First-principles data

Experiment gives FeB (Pnma) a saturation moment per atom of 0.56 μB (extrapolated to 0 K).
Q: What does DFT (LDA) give for iron monoboride [I4$_{1}$/amd, no. 141] (remark: the magnetic order is undecided)?
A: The net magnetic moment μ is 0.61 μB per atom.